{"formula": "amorphous form of InGaZnO4", "case": "O atom (bonded to 1 In and 2 Ga; 3.86 Å from the defect) at an O vacancy (charge +2; the missing O was bonded to 2 In and 1 Zn; nearest metals Zn at 2.1 Å, In at 2.2 Å, In at 2.4 Å, Ga at 3.1 Å and Ga at 3.4 Å)", "xc": "DFT-r2SCAN", "remark": "such values missed their lab check; a learned potential made the glass", "quadrupole coupling C_Q of ¹⁷O [MHz]": 5.41, "field-gradient asymmetry η": 0.57}